## trigonal O2 Si1 (P3<sub>1</sub>21), under biaxial strain of +3.6% in the (0001) plane, other dimensions fixed
PBE+D3 results
strain energy: 9.444 meV per atom
mean in-plane stress (negative in compression): 3.078 GPa